{"compound": "Nb2WReSe8", "space_group": "Pmm2", "method": "LDA+SOC", "calculated bandgap energy [eV]": 0.00}
{"compound": "Sr2AgBi", "space_group": "P4/mmm", "system": "input structure: variant 1 in space group P4/mmm", "method": "r2SCAN", "enthalpy of formation [eV atom⁻¹]": -0.61}
{"compound": "CdTe", "method": "PBEsol", "bulk modulus B_0 [GPa]": 42, "expt.": "bulk modulus 42 GPa (cubic ZnS type, mean cation polyhedral modulus, equals crystal's by symmetry)"}
{"compound": "C18H14O2Se2", "space_group": "P-1", "system": "biaxial ε_∥ = -1.5%, (001) plane", "method": "r2SCAN+D4", "calculated E_g (direct) [eV]": 1.103}
{"compound": "TiNb3Co7Ag", "space_group": "R3m", "method": "PBEsol", "DOS near E_F (about ±0.4 eV) [states/eV per atom]": 1.365}
{"compound": "Y3CoZn2", "space_group": "P4/mmm", "system": "at 1 GPa", "method": "PBEsol", "remark": "doubtful: the average over energy may be far from the value at the Fermi level itself, and can even change the other way", "DOS near E_F (about ±0.2 eV) [states/eV per atom]": 0.778}
{"compound": "C6H3F3", "space_group": "C2/c", "system": "at a pressure of 1 GPa", "method": "rVV10", "calculated bandgap energy [eV]": 4.19}
{"compound": "NiAs-type MgTe", "space_group": "P6_3/mmc", "system": "-0.5% uniaxial strain parallel to [1-100]", "method": "MACE-MPA-0+D3(BJ) (machine-learned potential)", "E_strained − E_unstrained [meV per atom]": 0.128, "uniaxial tensile stress (negative in compression) [GPa]": -0.330}
{"compound": "ordered Bi2S1.5Te1.5", "space_group": "R3m", "method": "rev-vdW-DF2", "enthalpy of formation [eV atom⁻¹]": -0.36}
{"compound": "WC-type MoP", "method": "v2-sregTM", "DOS near E_F (about ±0.2 eV) [states/eV per atom]": 0.401, "average v_F [10⁵ m/s]": 6.046}
{"compound": "C2P2O6S2", "space_group": "C2/c", "system": "at 6 GPa", "method": "HSE06+D3", "calculated bandgap energy [eV]": 2.80}
{"compound": "Sr2NF", "space_group": "Fd-3m", "method": "OFR2", "calculated bandgap energy [eV]": 1.46}
{"compound": "C2H4N2Se2", "space_group": "P2_1/c", "method": "MS1", "calculated E_g (direct) [eV]": 2.152}
{"compound": "MgCuSTe", "space_group": "P4/mmm", "system": "at a pressure of 1.5 GPa", "method": "MS-B86bl", "DOS near E_F (about ±0.2 eV) [states/eV per atom]": 0.410, "average v_F [10⁵ m/s]": 5.086}
{"compound": "Ga2Te5", "space_group": "I4/m", "system": "+1% uniaxial strain parallel to [100]", "method": "PBEsol", "remark": "doubtful", "hole effective mass m_h* harmonically averaged over directions [m_0]": 0.346}
{"compound": "RuO4", "space_group": "I-42m", "method": "HSE06+D3", "calculated E_g (direct) [eV]": 4.013, "isotropic shear modulus μ (Hill approximation) [GPa]": 5.70, "polycrystalline Young's modulus (Hill) [GPa]": 14.09, "elastic stiffness constant C11 [GPa]": 18.72, "elastic stiffness constant C12 [GPa]": 0.61, "elastic stiffness constant C13 [GPa]": 6.40}